N2 Na1 V1 in R-3m, rhombohedral by DFT (r2SCAN) → bulk modulus B 159 GPa
Hf3 Si1 in Pm-3m, cubic by DFT (PBE) → mean atomic volume 20 Å³/atom
AcOCl (actinium oxychloride) in R-3m, rhombohedral by r²SCAN+rVV10 → rigidity modulus 18 GPa, elastic modulus (E) 45 GPa
C2 Sc1 Ta1 in P6₃/mmc, hexagonal by DFT (r2SCAN) → computed energy band gap 0.0 eV
Fe1 P2 Zr2 in P-3m1, trigonal by r²SCAN+rVV10 → mean atomic volume 16 Å³/atom
α-molybdenum(VI) oxide in Pnma, orthorhombic by r²SCAN+U → computed energy band gap 2.4 eV; vs lab value: optical gap = 3.05 eV
Cr1 Cs1 S4 Sn1 in Pm, monoclinic by r²SCAN+rVV10 → magnetization M 0.0 μ_B/atom
Bi1 Ga1 O3 in Cm, monoclinic by hybrid DFT (HSE06) → computed energy band gap 3.2 eV
As3 Li1 Mg2 Sr2 in P6₃/mmc, hexagonal by r²SCAN+rVV10 → magnetization M 0.0 μ_B/atom
Ta2Nb5C3Te8 in P-3m1 by DFT (PBE) → crystallographic density D_x 7.71 g/cm3, decomposition energy (negative if stable) 25 meV per atom, cohesive energy per atom 5.71 eV per atom, D(E_F) 0.35 per eV per atom
nadorite (PbSbO₂Cl) by r²SCAN+rVV10 → formation energy from the elements -1.5 eV per atom
Cd1 Lu2 Se4 in Fd-3m, cubic by r²SCAN+rVV10 → bulk modulus B 63 GPa
Ba2 O6 Pb1 Te1 in C2/m, monoclinic by DFT (r2SCAN) → mean atomic volume 16 Å³/atom
Al1 Cs2 Cu1 F6 in Fm-3m, cubic by hybrid DFT (HSE06) → computed minimum direct energy gap 4.17 eV
Co3 Ta1 in R-3m, rhombohedral by DFT (r2SCAN) → magnetization M 0.5 μ_B/atom
HfB₁₂ (hafnium dodecaboride) in Fm-3m, cubic by DFT (r2SCAN) → magnetization M 0.0 μ_B/atom
cubic perovskite AgZnF₃ by hybrid DFT (HSE06) → computed minimum direct energy gap 4.57 eV
C2 Fe1 K1 N2 in C2/m, monoclinic by DFT (r2SCAN) → crystallographic density D_x 2.52 g/cm3, decomposition energy (negative if stable) 387 meV per atom, cohesive energy per atom 4.96 eV per atom
Cr1 O5 V1 in P4/n, tetragonal by r²SCAN+U → crystallographic density D_x 3.45 g/cm3, decomposition energy (negative if stable) 29 meV per atom
C1 Mn2 Si1 Th1 in Cmcm, orthorhombic by DFT (r2SCAN) → magnetization M 0.0 μ_B/atom
F5 Mn2 O1 Tl2 in I4mm, tetragonal by r²SCAN+U (remark: the magnetic order is undecided) → largest atomic magnetic moment 3.81 μ_B, J_s 0.73 T, energy change from FM to the most stable non-FM ordering 0.0 meV per magnetic atom
KZnP in P63/mmc by DFT (r2SCAN) → ε_elec from r2SCAN 6.85
Al1 B6 Nb1 Ti1 in P-6m2, hexagonal, no spin by DFT (r2SCAN) → rigidity modulus 217 GPa, elastic modulus (E) 507 GPa
Cr8 O11 in P2, monoclinic by r²SCAN+U → largest atomic magnetic moment 2.52 μ_B, J_s 0.00 T, energy change from FM to the most stable non-FM ordering -76 meV per magnetic atom